{"compound": "inward diffusion of F at the Al/Ni-terminated NiAl(110) surface", "system": "1.4 F atoms/nm², from its most stable site up to 2.15 Å deep to that 2.15 to 4.3 Å deep", "method": "BEEF-vdW + harmonic transition-state theory on rescaled rev-vdW-DF2 geometries and vibrations", "remark": "not checked against measurements", "common logarithm of the first-order rate constant (s⁻¹) at 200 °C": 7.7, "common logarithm of the first-order rate constant (s⁻¹) at 300 °C": 8.5, "common logarithm of the first-order rate constant (s⁻¹) at 400 °C": 9.1}
{"compound": "the aqueous conversion of [Ca(H2PO4)(H2O)7]⁺ (dodecahedral, singlet, ligand bound by 1 phosphoryl O, protonated at phosphoryl O ×2) to [Ca(H2PO4)(H2O)5]⁺ (octahedral, singlet, ligand bound by 1 phosphoryl O, protonated at phosphoryl O ×2)", "system": "balanced by liquid water; ligand, in any protonation state: phosphate", "method": "PBE0-D3(BJ)/SMD//B3LYP-D4 with no outer waters", "remark": "not checked against measurements", "standard Gibbs free energy change at 25 °C [kJ mol⁻¹]": -5.4}
{"compound": "C in place of one Si atom 1.9 Å below the Si-terminated PtSi(011) surface", "system": "axes b < a < c, C relaxes off the site", "method": "BEEF-vdW on rescaled rev-vdW-DF2 geometries", "remark": "the same calculation in rev-vdW-DF2 missed its lab check on pure metals", "substitution energy of C for Si (C referenced to gas-phase CH4 minus 2 H2, Si to solid Si) [eV]": 4.49, "solute segregation energy (zero at the corresponding site 5.1 Å deep, negative where this site is more stable) [eV]": -0.20}
{"compound": "fluorine incorporated in place of oxygen in an amorphous oxide of In, Ga and Zn in the atomic ratio 4:2:3", "system": "at an O site originally bonded to Zn at 1.92 Å, Zn at 1.99 Å, Zn at 2.00 Å, In at 2.17 Å, Fermi level at the conduction band minimum, against ½F2 and ½O2", "method": "DD-PBE0", "remark": "a learned potential made the glass; not checked against measurements; one site in one model", "E_form, charge state +1 [eV]": -0.66}
{"compound": "nitrogen incorporated in place of oxygen in the amorphous InGaZnO4 network", "system": "mean over 3 sites with 3 In + 1 Ga around the defect's anion, Fermi level at the conduction band minimum, against ½N2 and ½O2", "method": "HSE06 hybrid DFT", "remark": "a learned potential made the glass; not checked against measurements, and a related check on crystals missed", "E_form, charge state -1 [eV]": 3.95}
{"compound": "glassy GeO2", "system": "reaction Ge-O + H2O → Ge-OH + H-O of one molecule with one Ge-O bond, at one 1.75 Å bond picked for a low transition state, with the attacked Ge bonded to 4 O, and the leaving O to 2 Ge at an angle of 126° to the bond, at the transition state", "method": "r2SCAN+rVV10", "remark": "a learned potential made the glass", "imaginary frequency ν‡ with the rest of the glass network frozen [cm⁻¹]": 1046, "Ge–O distance for the scissile bond (attacked to departing atom) [angstrom]": 2.04, "distance between the attacked Ge and the O of the molecule [angstrom]": 1.85, "O(molecule)–H(transferred) distance [angstrom]": 1.18, "distance d(O–H) between the leaving and transferred atoms [angstrom]": 1.27}
{"compound": "Si", "space_group": "Fd-3m", "system": "ordered alloy with Ge on 1 of 16 Si sites, neutral Si15Ge cell of symmetry F-43m, in shear on (111) along [11-2], other stresses relaxed", "method": "r2SCAN meta-GGA", "true stress in shear at 35% strain [GPa]": 9.04, "true stress in shear at 38.5% strain [GPa]": 9.24, "true stress in shear at 42% strain [GPa]": 9.03, "true stress in shear at 45.5% strain [GPa]": 8.37}
{"compound": "reaction cyclo[C(CCH2)CCHCHCH]* → cyclo[CCCHCHCH]* + CH2C* on Si-terminated NiSi2(111)", "method": "harmonic transition-state theory on optB88-vdW//rev-vdW-DF2", "remark": "the same calculation in rev-vdW-DF2 missed its lab check on barriers", "log10 k_f(200 °C) in s⁻¹": -3.4, "log10 k_f(300 °C) in s⁻¹": -0.5, "log10 k_f(400 °C) in s⁻¹": 1.5, "log10 of the reverse rate coefficient in s⁻¹ per surface site at 300 °C, for unit coverages of the reacting species": 4.5}